Computed values

Within DFT-r2SCAN, the point defect Be_i in Nb8Ni2PdSb4 (I-42m) is found to have a binding energy of a single interstitial Be atom of -0.54 eV, a volume occupied by a single inserted Be atom of 3.6 Å^3 and a Δμ_tot of the cell upon incorporation of a single Be atom of 0.00 μB.
Within DFT-r2SCAN, the point defect Be_i in CsC2N5 (C2/c) (remark: for that concentration alone) is found to have a binding energy of a single interstitial Be atom of -1.04 eV.
Interstitial Be in TaGe (P213) was studied in DFT-r2SCAN, where its binding energy of a single interstitial Be atom equals -0.62 eV, its volume occupied by a single inserted Be atom equals 6.0 Å^3 and its Δμ_tot of the cell upon incorporation of a single Be atom equals 0.00 μB.
The point defect Be_i in Co8Ni3 (C2/m) was studied in DFT-r2SCAN, where its binding energy of a single interstitial Be atom equals -2.12 eV, its volume occupied by a single inserted Be atom equals 10.4 Å^3 and its Δμ_tot of the cell upon incorporation of a single Be atom equals -0.74 μB.
Within DFT-r2SCAN, the point defect Be_i in Hf2GeN (P6_3/mmc) is found to have a binding energy of a single interstitial Be atom of -0.28 eV, a volume occupied by a single inserted Be atom of 4.6 Å^3 and a Δμ_tot of the cell upon incorporation of a single Be atom of 0.00 μB.
The point defect Be_i in ZrTa2C (Cmmm) was studied in DFT-r2SCAN, where its binding energy of a single interstitial Be atom equals -1.88 eV, its volume occupied by a single inserted Be atom equals 10.6 Å^3 and its Δμ_tot of the cell upon incorporation of a single Be atom equals 0.00 μB.
Within DFT-r2SCAN, the point defect Be_i in tetragonal pentavanadium trisilicide is found to have a binding energy of a single interstitial Be atom of -1.67 eV, a volume occupied by a single inserted Be atom of 10.4 Å^3 and a Δμ_tot of the cell upon incorporation of a single Be atom of 0.00 μB.
Within DFT-r2SCAN, the point defect Be_i in zinc-blende cadmium monosulfide is found to have a binding energy of a single interstitial Be atom of -2.56 eV, a volume occupied by a single inserted Be atom of 25.5 Å^3 and a Δμ_tot of the cell upon incorporation of a single Be atom of 0.00 μB.